Calculated properties

Formula  Symmetry  Case  Functional  Remark  Result
monoclinic LaY₂LuO₆  Pm  -  MACE-MPA-0+D3(BJ) (machine-learned potential)  -  incompressibility 136 GPa
rhombohedral ordered Mg₀.₂Zn₀.₈S  R3m  -  PBE+D3  -  electron band mass 0.19 m_e
tetragonal ordered In₀.₅Al₀.₅N  I4̄2d  -  PBEsol  -  structural energy difference relative to the P6̄m2 form -337.0 meV/atom
monoclinic WO₃  P2₁/c  -2.4% isotropic strain within the (100) plane  PBEsol  doubtful: the result may have an error that comes from the set-up or the analysis  maximum distance from O to its first-shell neighbors 2.093 angstrom
rhombohedral Ti₃HfCP₃  R3m  -4.5% [0001] uniaxial strain  revPBE  -  density of states N(E) averaged over approximately EF ± 0.2 eV 0.525 states/eV per atom; energy relative to the unstrained structure 16.25 meV/atom; stress along the uniaxial loading direction (positive for tension) -7.419 GPa
hexagonal V₂WMoS₈  P6̄m2  -  PBE  -  density of states N(E) averaged over approximately EF ± 0.4 eV 0.263 states/eV per atom; electron spin polarization in an energy window around EF -22.02 %; largest on-site spin moment 0.987 Bohr magnetons
orthorhombic Ni₂GaSb  Pmn2₁  -  SevenNet-0 (machine-learned potential)  doubtful: it relaxed to a cell whose proportions differ from the given one's by over 8%  volume 15.1 Å3/atom
monoclinic CoNiSb₆  C2/m  -1% isotropic strain within the (001) plane  PBE  -  volume 23.9 Å3/atom
cubic Pb₃SiO  Pm3̄m  lattice fixed to that of Ba₃SiO  PBEsol  doubtful  density of states N(E) averaged over approximately EF ± 0.2 eV 0.321 states/eV per atom
orthorhombic GeZnO₂  Cmmm  -  PBE  doubtful  mean electronic dielectric constant ε∞ 6.361; static refractive index n(0) averaged over directions 2.522
tetragonal SnYSbS₄  I4̄m2  -  PBE  -  enthalpy of formation -0.87 eV/atom
trigonal RuIrNi  P3m1  -  PBEsol  doubtful  magnetic moment 0.00 μB/atom